DFT results

Q: What does r2SCAN give for the 13 non-hydroxyl O atoms (those within 4 Å of the defect) at interstitial H (charge -1; as a hydroxyl; nearest metals Zn at 2.3 Å, Zn at 2.5 Å, In at 2.6 Å, In at 2.6 Å and Ga at 3.0 Å) in melt-quenched amorphous InGaZnO₄ (quench rate 3 K/ps) (remark: not checked against measurements; a learned potential made the glass; it may ionize in a larger cell; metals trap two of the electrons, and in HSE06 such forms are almost never as stable as charge +1; without the cell's charged background, about 0.2 eV higher per unit of positive charge)?
A: The average initial-state O 1s core-level binding energy shift relative to the same atoms in the defect-free structure is -0.08 eV.